DFT results

formula  symmetry  system  functional  Fermi velocity averaged over the Fermi surface [×10⁵ m/s]
tetragonal Sn$_3$PdBa  I4mm, no. 107  r2SCAN-optimized geometry  DFT-HSE06  9.23